Within DFT-r2SCAN, Cr on Ca's site in CaF2 (Fm-3m) (remark: this charge state isn't settled) is found to have a distance from the Cr atom to its nearest neighbour, F (charge +3) of 1.82 Å, a displacement of the Cr atom from the lattice site (charge +3) of 0.28 Å, a distance from the Cr atom to its nearest neighbour, F (charge +2) of 1.85 Å, a displacement of the Cr atom from the lattice site (charge +2) of 0.25 Å, a distance from the Cr atom to its nearest neighbour, F (charge +1) of 1.97 Å and a displacement of the Cr atom from the lattice site (charge +1) of 0.00 Å.